PET-MAD-S 1.6 (machine-learned potential) gives indium incorporated on the iridium sublattice (In_Ir) (13-fold site) in Ir3Si (iridium silicide) (I4/mcm) (1-in-24 replacement) a substitution energy E_sub of 1.24 eV.
r²SCAN gives Ta substituting for Nb in Hf3NbMo2N6 (R3) (1 in 4) a substitution energy E_sub of 0.07 eV.
r2SCAN+D3(BJ)-ATM predicts that tantalum incorporated on the zirconium sublattice (Ta_Zr) (next to 1 S and 5 Se) in Zr2Hf2S3Se5 (Pm) (1-in-4 replacement) has a substitution energy E_sub of 2.15 eV.
TM gives chlorine incorporated on the selenium sublattice (Cl_Se) in Rh2AgSe4 (rhodium silver selenide) (I41/amd) (1-in-16 replacement) (remark: doubtful: it includes the strain energy of another functional's geometry) a substitution energy E_sub of -0.30 eV.
PET-OMat-S (machine-learned potential) predicts that palladium incorporated on the magnesium sublattice (Pd_Mg) (3-fold site) in low-pressure Mg3BN3 (1-in-24 replacement) has a substitution energy E_sub of 3.49 eV.
HSE06 predicts that Ga substituting for B in AlB3N4 (P-43m) (1 in 12) (remark: doubtful: it includes the strain energy of another functional's geometry) has a substitution energy E_sub of 1.82 eV.
rev-vdW-DF2 predicts that Ta substituting for W (next to 4 Ti and 10 W) in Ti2W7 (P-3m1) (1 in 28) (remark: doubtful: it includes the strain energy of another functional's geometry) has a substitution energy E_sub of 0.14 eV.
r²SCAN gives carbon incorporated on the boron sublattice (C_B) in Pd5Cu5B2 (palladium copper boride) (F-43m) (1-in-4 replacement) a substitution energy E_sub of 2.13 eV.
r²SCAN predicts that Ru substituting for Co (9-fold site) in HfCoAl (P31m) (1 in 9) has a substitution energy E_sub of -0.39 eV.
PBEsol gives a substitutional niobium dopant (Nb_Au) in Au (Im-3m) (1-in-32 replacement) a substitution energy E_sub of -0.05 eV.
r2SCAN+SOC predicts that W substituting for Nb (site 1 of 2) in ZrNb2VN4 (Pmm2) (1 in 8) has a substitution energy E_sub of 1.83 eV.
PBEsol predicts that tin incorporated on the cobalt sublattice (Sn_Co) (6-fold site) in Hf4Co7Ge6 (hafnium cobalt germanide) (Im-3m) (1-in-14 replacement) has a substitution energy E_sub of 4.02 eV.